First-principles data

Si(111) surface with each topmost Si atom bonded to one H atom, etch step (*Si)3Si(NH2) + HF(g) → (*Si)2SiF(NH2) + *SiH (HF breaking the Si-Si back bond), 1.15 nm² cell / transition-state theory on HSE06-D3(BJ)//r²SCAN+rVV10 (remark: r2SCAN+rVV10 missed its lab check on barriers) / log₁₀ of the barrier-crossing rate (s⁻¹ per free site) from the gas phase at 25 °C and 1 Torr -24.5 / log₁₀ of the barrier-crossing rate (s⁻¹ per free site) from the gas phase at 250 °C and 1 Torr -13.0 / log₁₀ of the barrier-crossing rate (s⁻¹ per free site) from the gas phase at 600 °C and 1 Torr -6.7 / log10 k (k in s⁻¹, reaction from the adsorbed state, 25 °C) -22.5 / log10 k (k in s⁻¹, reaction from the adsorbed state, 250 °C) -7.6 / log10 k (k in s⁻¹, reaction from the adsorbed state, 600 °C) 0.4